Calculated properties

Calculations on ZnPb₂S₂Se (C2, No. 5) with PBEsol (remark: doubtful: the gap is so narrow that the bands may be inverted) yield an electron effective mass of 0.28 m_0.
Calculations on Zn₂InPN₄ (I4̄, No. 82) with PBEsol (remark: without LO-TO splitting) yield an ω_max(Γ) of 847 1/cm.
Calculations on B₄P₃As (I4̄2m, No. 121) with AM05 (remark: doubtful: it includes the strain energy of another functional's geometry) yield an E_f of -0.33 eV atom⁻¹.
Calculations on Hf4Si5Ge3 (Cm) with HSE06 yield an average volume per atom of 16.8 Å³/atom.
Calculations on Ti3VAl2N2 (P-6m2) with rSCAN yield a mean density of states in a window of roughly ±0.4 eV centred on EF of 0.489 states/eV per atom.
Calculations on RuAl₃ (P6₃/mmc, No. 194) with r2SCAN yield a lattice constant a of 4.206 Å, a lattice parameter c of 7.945 Å, a crystal density of 4.966 g/cc and an average distance from each atom to its closest neighbor of 2.520 Å.
With PBEsol, we obtain for Pt₅AgP (P4/mmm, No. 123) an average volume per atom of 15.2 Å³/atom.
Calculations on PtAgRu₆ (P2/m, No. 10) (on the lattice of CoAgRu6) with PBEsol yield a mean density of states in a window of roughly ±0.2 eV centred on EF of 0.880 states/eV per atom, a VRH shear modulus G of 178.1 GPa, a Young's modulus (Voigt–Reuss–Hill average) of 456.3 GPa, a Poisson's ratio (Voigt–Reuss–Hill average) of 0.281, a longitudinal sound speed in the polycrystalline material of 6.456 km s⁻¹ and a speed of sound (shear waves, polycrystal) of 3.562 km s⁻¹.
Calculations on C₂H₄O₂SSe (Pc, No. 7) with HSE06+BSE yield an exciton binding energy (lowest direct state) of 2.236 eV.
With WC, we obtain for CrPt (Pmma, No. 51) (remark: not the ground state; doubtful: it includes the strain energy of another functional's geometry) an E_f of -0.19 eV atom⁻¹.
Calculations on MoRh (Pmma, No. 51) with r2SCAN yield an average volume per atom of 14.5 Å³/atom.
Calculations on W5TaNi2 (P-4m2) with LDA yield a computed Eg of 0.00 eV.
Calculations on strontium metatantalate (P4/mmm, No. 123) (+2% biaxial strain in the (001) plane) with PET-OMAD-S (machine-learned potential) yield a strain-induced change in total energy of 14.33 meV atom⁻¹ and a direction-averaged in-plane stress σip (positive for tension) of 8.128 GPa.
With r2SCAN, we obtain for NaAlSe₂ (I4/mcm, No. 140) a compression modulus of 32 GPa.
With SCAN+rVV10, we obtain for Hf₃In₂ (R3̄m, No. 166) a reflectance (589 nm) of 51.78 %, a n at 589 nm of 3.506, an imaginary part of the refractive index at 589 nm of 2.963, a n at 193 nm of 1.394 and an imaginary part of the refractive index at 193 nm of 2.377.
Calculations on SiCP₂ (Pmn2₁, No. 31) with r2SCAN+D3(BJ) yield an E_f of 0.36 eV atom⁻¹.
With MGGAC, we obtain for IrBO₃ (R3̄c, No. 167) a computed Eg of 2.75 eV.
With PBEsol, we obtain for Hg3Sn2S2Te3 (R3m) an average volume per atom of 25.5 Å³/atom.
With PBEsol, we obtain for TiMoN (I4₁md, No. 109) (+2% uniaxial strain along [110], other dimensions held) a mean density of states in a window of roughly ±0.2 eV centred on EF of 0.878 states/eV per atom, a strain-induced change in total energy of 5.893 meV atom⁻¹ and a σ (uniaxial, tension positive) of 7.939 GPa.
Calculations on C6H6IN (P21/m) with PET-MAD-S 1.6+D3(BJ) (machine-learned potential) yield an E_f of -0.03 eV atom⁻¹.
With HSE06, we obtain for FeAlSi₂ (Cmcm, No. 63) (+4.5% uniaxial strain along [001]) a computed Eg of 0.00 eV.
With rMS-RPBEl, we obtain for Na₃Mn₂SbO₆ (C2/m, No. 12) a computed Eg (direct) of 1.019 eV.
Calculations on Y₂C₃N₆ (C2/m, No. 12) (-1% uniaxial strain along [010]) with r2SCAN (remark: doubtful) yield a hole conductivity effective mass (directional harmonic mean) of 1.545 m_0.
With HSE06, we obtain for Cd₅HgSTe₅ (Pmm2, No. 25) an E_f of -0.54 eV atom⁻¹.